DFT results

DFT-r2SCAN run on amorphous multicomponent oxide with In, Ga and Zn cations in a mole ratio of 5:1:3, O atom (bonded to 2 Ga and 1 Zn; 2.96 Å from the defect) at an O vacancy holding one H (charge +1; as H on metal; the missing O was bonded to 1 Ga and 2 Zn; nearest metals Ga at 1.9 Å, Zn at 2.0 Å, Zn at 2.3 Å, In at 3.0 Å and Ga at 3.4 Å) (remark: such values missed their lab check; a learned potential made the glass) finished: ¹⁷O quadrupolar coupling constant C_Q = 5.71 MHz, η_Q = 0.33
scalar-relativistic ωB97M-V run on I–Ba pair (neutral atoms, isolated), lowest electronic state found, head-on collision, by centre-of-mass energy (remark: not checked against measurements) finished: turning-point distance for a collision energy of 1 eV = 2.316 angstrom, turning-point distance for a collision energy of 3 eV = 2.217 angstrom, turning-point distance for a collision energy of 10 eV = 2.006 angstrom, turning-point distance for a collision energy of 30 eV = 1.725 angstrom, turning-point distance for a collision energy of 100 eV = 1.356 angstrom, turning-point distance for a collision energy of 300 eV = 1.039 angstrom
harmonic transition-state theory on optB88-vdW//rev-vdW-DF2 run on *BN(C(CH₃)(NCH₃))(CH₃) dissociation to *Me-amd + *B on Rh(111), Me-amd: N,N'-dimethylacetamidinate (remark: the same calculation in rev-vdW-DF2 missed its lab check on barriers) finished: log10(k_f/s⁻¹) at 200 °C = -2.5, log10(k_f/s⁻¹) at 300 °C = 0.1, log10(k_f/s⁻¹) at 400 °C = 2.0, log10 k_b (s⁻¹ per site, unit coverages) at 300 °C = 8.4
DFT-r2SCAN run on La atom inserted into amorphous Ta₃₆Si₁₄N₅₀, relaxed from the largest voids, mean over sites (remark: not checked against measurements; a learned potential made the glass; the glass settled further at some sites) finished: heat of solution relative to bulk La = -1.49 eV
DD-PBE0 on HSE06 geometries run on InGaZnO₄ [No. 10], complex of a N-on-O substitution and a Ga-on-Zn antisite defect, Ga and Zn ordered in rows, charge +1, spin 1/2, on the O site with 2 Ga and 2 Zn at a mean 2.03 Å, about Cs symmetry, nucleus: Zn with 4 O at 1.93 to 2.02 Å, 2.55 Å from the atom with the most spin (remark: the isotropic part lacks core polarization) finished: isotropic part of the zinc-67 hyperfine coupling = -16.4 MHz, b(⁶⁷Zn) (hyperfine convention A∥ = a + 2b) = 2.05 MHz
RPBE//rev-vdW-DF2 run on N,N'-dimethylacetamidinate (Me-amd) dissociation Al(Me-amd)(CH₃)* → Al(CH₃)* + Me-amd* on Al/Rh-terminated RhAl(110), Me-amd: N,N'-dimethylacetamidinate finished: E_TS − E_IS, with the adsorbed reactant as initial state = 0.55 eV
rev-vdW-DF2//r²SCAN+rVV10 run on O-terminated TiN(111) with 1 ML O on the sites of the next N layer and H on 1/3 of the O atoms, reaction O-H* + HfCp(OMe)3 → O-Hf(C5H5)(OMe)2* + MeOH (with further changes of bonds; HfCp(OMe)3 = (cyclopentadienyl)trimethoxohafnium), 0.93 nm² cell (remark: not checked against measurements; other bonds change too) finished: energy of the separated products relative to the separated reactants = -1.22 eV, gaseous product desorption energy = 0.16 eV
ωB97M-V/SMD//B3LYP-D4 with no outer waters run on [Sb(HO₂)₂(OH)₄]- in aqueous media, octahedral, singlet, ligand bound by 2 O, protonated at O ×2; ligand, in any protonation state: peroxide finished: highest occupied orbital eigenvalue ε_H = -9.821 eV, energy of the lowest unoccupied molecular orbital (which may be diffuse) = 0.407 eV, continuum solvation free energy ΔG_solv = -306.4 kJ/mol, dipole moment (origin at the center of mass) = 7.15 D